Relaxed structures from a DFT study of N on O's site next to N on O's site in Cu2O (Pn-3m)

They can include metastable forms and reference structures, such as a clean host or a free molecule. Learned potentials proposed many of the starting structures, and made any amorphous part.

A periodic cell (Cu80N2O38, net moment 2 μB), relaxed in HSE06:
120
Lattice="-8.5633 4.2816 8.5633 8.5633 -8.5633 4.2816 8.5633 4.2816 8.5633" pbc="T T T"
O 0.014 -0.001 0.013
Cu 1.088 -1.084 1.069
O 2.157 -2.162 2.134
Cu 3.229 -1.099 3.212
Cu 1.147 1.08 3.184
O 4.27 -4.287 4.29
O 0.035 0.01 4.252
O 4.284 -0.018 4.29
Cu 1.067 -1.078 5.343
Cu -1.047 1.067 5.325
Cu 3.21 1.084 5.313
Cu 7.501 -7.492 5.361
Cu 5.344 -5.355 5.358
Cu 3.196 -3.217 5.359
Cu 7.507 -3.218 5.363
Cu 5.356 -1.08 5.364
O 6.421 -6.422 6.423
O 6.425 -2.154 6.432
O 2.122 -2.149 6.431
O -2.119 2.138 6.397
O 2.152 2.146 6.398
O 6.415 2.145 6.447
Cu 7.501 -5.351 7.485
Cu 1.044 -3.22 7.499
Cu 5.348 -3.224 7.495
Cu 9.652 -3.197 7.495
Cu -1.054 -1.057 7.491
Cu 3.194 -1.077 7.495
Cu 7.497 -1.074 7.496
Cu -3.182 1.072 7.483
Cu 1.085 1.077 7.481
Cu 5.34 1.07 7.503
Cu -5.352 3.208 7.492
Cu -1.073 3.215 7.485
Cu 3.21 3.22 7.485
Cu 7.497 3.213 7.507
O 4.268 -4.292 8.56
O 8.577 -4.28 8.551
O 0.03 0 8.564
O 4.258 0 8.564
O 8.568 0.001 8.564
O -4.277 4.271 8.563
Cu 5.356 -5.357 9.622
Cu 9.671 -5.362 9.576
Cu 3.211 -3.219 9.643
Cu 7.498 -3.213 9.621
Cu 11.775 -3.208 9.636
Cu 1.085 -1.076 9.647
Cu 5.34 -1.07 9.625
Cu 9.633 -1.074 9.638
Cu -1.054 1.057 9.637
Cu 3.194 1.077 9.633
Cu 7.497 1.075 9.633
Cu -3.201 3.193 9.632
Cu 1.044 3.221 9.629
Cu 5.347 3.224 9.633
O 10.695 -2.152 10.712
O 2.153 -2.145 10.731
O 6.415 -2.145 10.681
O -2.136 2.113 10.708
O 2.123 2.15 10.696
O 6.425 2.154 10.697
Cu -3.257 5.383 11.739
Cu 1.108 -3.2 11.834
Cu 5.359 -3.224 11.764
Cu 9.611 -3.21 11.782
Cu 13.919 -3.206 11.788
Cu -1.048 -1.066 11.802
Cu 3.211 -1.085 11.817
Cu 7.482 -1.068 11.759
Cu 11.764 -1.078 11.781
Cu -3.211 1.053 11.781
Cu 1.067 1.079 11.784
Cu 5.357 1.08 11.765
Cu 9.637 1.061 11.766
Cu -1.076 3.196 11.783
Cu 3.197 3.218 11.769
Cu 7.508 3.219 11.765
Cu 1.025 5.359 11.772
Cu 5.344 5.355 11.77
O 12.831 -4.271 12.85
O 4.285 0.017 12.839
O 8.551 0.008 12.832
O 4.27 4.287 12.839
O 8.531 -4.269 12.852
O 0.034 -0.008 12.875
O -0.013 4.274 12.86
Cu 7.409 -3.201 13.925
Cu 11.751 -3.205 13.919
Cu 1.147 -1.079 13.941
Cu 9.588 -1.077 13.919
Cu 3.23 1.099 13.916
Cu 7.488 1.086 13.908
Cu 1.074 3.221 13.925
Cu 5.352 3.228 13.91
Cu -1.081 5.35 13.933
Cu 3.201 5.36 13.91
Cu 3.287 -3.158 13.955
Cu 5.307 -1.102 13.955
N 2.199 -2.139 14.985
N 6.371 -2.142 14.988
O 10.669 -2.141 14.986
O 2.157 2.163 14.993
O 6.428 2.169 14.983
O 2.132 6.434 14.979
Cu 3.287 -1.122 16.016
Cu 7.409 -1.08 16.048
Cu 11.751 -1.076 16.053
Cu 5.363 1.089 16.059
Cu 3.237 3.223 16.061
Cu 1.069 5.357 16.054
O 4.286 0.011 17.128
O 8.531 -0.011 17.121
O 4.321 4.282 17.127
Cu 5.358 -1.057 18.209
Cu 9.61 -1.071 18.19
Cu 7.49 1.067 18.207
Cu 5.381 3.21 18.208
Cu 3.236 5.34 18.193
O 6.443 2.145 19.294

A periodic cell (Cu80N2O38, charge -1, net moment 1 μB), relaxed in HSE06:
120
Lattice="-8.5633 4.2816 8.5633 8.5633 -8.5633 4.2816 8.5633 4.2816 8.5633" pbc="T T T"
Cu 1.104 -0.995 1.092
N 2.142 -2.063 2.128
Cu 3.17 -0.983 3.158
Cu 1.103 0.994 3.19
O 4.297 -4.282 4.293
O -0.033 0.004 4.316
O 4.302 -0.009 4.304
Cu 7.481 -7.5 5.345
Cu 5.355 -5.36 5.361
Cu 7.518 -3.251 5.352
Cu 3.218 -3.206 5.355
Cu 1.062 -1.068 5.364
Cu 5.368 -1.091 5.354
Cu -1.092 1.078 5.378
Cu 3.214 1.066 5.36
O 6.412 -6.436 6.433
O 6.442 -2.17 6.411
O 2.144 -2.138 6.432
O -2.157 2.15 6.449
O 2.136 2.136 6.437
O 6.406 2.131 6.397
Cu 7.488 -5.362 7.503
Cu 1.068 -3.206 7.495
Cu 5.362 -3.226 7.486
Cu 9.638 -3.239 7.496
Cu -1.083 -1.08 7.498
Cu 3.215 -1.069 7.498
Cu 7.496 -1.087 7.482
Cu -3.235 1.079 7.512
Cu 1.064 1.064 7.499
Cu 5.346 1.067 7.484
Cu -5.35 3.215 7.485
Cu -1.068 3.221 7.501
Cu 3.204 3.215 7.495
Cu 7.472 3.202 7.468
O 8.549 -0.002 8.547
O 4.283 -4.286 8.559
O 8.548 -4.28 8.579
O -0.01 -0.008 8.566
O 4.284 0.003 8.568
Cu 5.346 -5.35 9.643
Cu 9.628 -5.354 9.643
Cu 3.214 -3.214 9.629
Cu 7.496 -3.196 9.646
Cu 11.763 -3.213 9.622
Cu 1.068 -1.076 9.631
Cu 5.362 -1.057 9.641
Cu 9.638 -1.044 9.631
Cu -1.07 1.07 9.639
Cu 3.206 1.066 9.641
Cu 7.488 1.079 9.624
Cu -3.206 3.217 9.63
Cu 1.072 3.21 9.636
Cu 5.344 3.222 9.626
O 2.144 -2.144 10.695
O 6.442 -2.113 10.716
O 10.713 -2.121 10.695
O -2.129 2.148 10.707
O 2.127 2.129 10.713
O 6.412 2.153 10.693
Cu 1.062 -3.215 11.763
Cu 5.367 -3.191 11.774
Cu 9.647 -3.196 11.765
Cu 13.907 -3.199 11.767
Cu -1.065 -1.081 11.778
Cu 3.218 -1.076 11.772
Cu 7.518 -1.032 11.774
Cu 11.778 -1.044 11.767
Cu 1.076 1.04 11.789
Cu -3.201 1.074 11.779
Cu 5.355 1.077 11.766
Cu 9.655 1.176 11.76
Cu -1.056 3.209 11.779
Cu 3.202 3.198 11.782
Cu 7.481 3.217 11.782
Cu -3.206 5.346 11.779
Cu 5.344 5.34 11.782
Cu 1.072 5.352 11.773
O 4.301 -4.273 12.823
O 8.584 -4.272 12.838
O 12.836 -4.27 12.839
O 4.297 -0.001 12.834
O 8.592 0.047 12.83
O 0.028 -0.048 12.86
O 0.02 4.271 12.852
O 4.273 4.268 12.852
Cu 7.507 -3.21 13.911
Cu 11.765 -3.199 13.909
Cu 1.091 -1.176 13.93
Cu 5.362 -1.075 13.911
Cu 9.64 -1.041 13.901
Cu 3.215 1.043 13.923
Cu 7.499 1.08 13.911
Cu 1.084 3.195 13.926
Cu 5.344 3.197 13.924
Cu -1.068 5.341 13.908
Cu 3.204 5.347 13.913
Cu 3.169 -3.3 13.97
N 2.141 -2.219 14.999
O 6.434 -2.149 14.983
O 10.69 -2.131 14.977
O 2.15 2.119 14.995
O 6.41 2.123 14.996
O 2.136 6.426 14.972
Cu 3.194 -1.159 16.046
Cu 11.769 -1.068 16.049
Cu 1.065 5.353 16.047
Cu 7.494 -1.071 16.051
Cu 5.33 1.049 16.055
Cu 3.2 3.212 16.068
O 4.249 -0.02 17.113
O 8.554 0.006 17.124
O 4.25 4.299 17.141
Cu 5.328 -1.08 18.178
Cu 9.627 -1.066 18.191
Cu 7.48 1.079 18.192
Cu 5.33 3.231 18.199
Cu 3.195 5.439 18.207
O 6.41 2.156 19.257
O 8.531 -0.005 21.374
